DFT results

strontium metatantalate (C2/m, monoclinic), at T = 600 K
functional: r2SCAN
median speed (heat carriers along the best direction): 2.2 km/s
median lifetime (heat carriers along the best direction): 4.4 ps

PtGeSeS2 (C2/m), at 300 K
functional: r²SCAN+rVV10
median speed (heat carriers along the worst direction): 0.92 km/s
median lifetime (heat carriers along the worst direction): 54 ps

WTeSe (P-6m2), at 600 K
functional: r²SCAN+rVV10
median speed (heat carriers along the worst direction): 1.3 km/s
median lifetime (heat carriers along the worst direction): 53 ps

ScWN3 (P21/m), at 300 K
functional: r2SCAN
median speed (heat carriers along the worst direction): 2.0 km/s
median lifetime (heat carriers along the worst direction): 23 ps